Formula & Space group & Method & Remark & Enthalpy of formation [eV/atom] \\
\hline
AuAgRb$_2$H$_6$ & I4/mmm & RPA@r²SCAN & doubtful: it includes the strain energy of another functional's geometry & -0.07 \\
Al$_3$Ni$_3$PtCo & P4mm & MS-PBEl & - & -0.54 \\